ordered FeSb1.5As0.5 [Pm, #6]; r2SCAN; shear modulus: 57.9 GPa; modulus of elasticity: 140 GPa; Poisson's ratio σ: 0.21; density: 7.69 g cm⁻³; bulk modulus: 72.2 GPa; universal anisotropy index A^U: 1.7